Computed values

ordered TiCoSi$_{0.5}$Ge$_{0.5}$ (Pmc2$_{1}$), ordering with Pmc21 symmetry, 67% of pairs unlike by r2SCAN+rVV10 (remark: doubtful: it includes the strain energy of another functional's geometry) -> energy measured from that of the Pmc21 ordering with an unlike-pair fraction of 25% -0.745 meV/atom